Crystal  Space group  Method  Modulus of rigidity (Hill average) [GPa]  Hill-averaged Young's modulus [GPa]  Polycrystalline Poisson's ratio ν (Hill average)  Longitudinal wave velocity of the polycrystalline aggregate [km s⁻¹]  Aggregate shear-wave velocity VS [km s⁻¹]  Debye characteristic temperature from elastic data [K]
MgSn5O6  Cm  MACE-MPA-0 (machine-learned potential)  12.98  35.17  0.355  3.312  1.569  197.9